We ran r2SCAN+D3(BJ) on InSbSeTe₂ in #166 (ordering with R3̄m symmetry, 33% of pairs unlike) and found that its lattice parameter a is 4.189 Å, its c is 59.88 Å, its ρ_calc is 6.250 g/cm^3 and its average nearest-neighbor distance is 2.925 Å.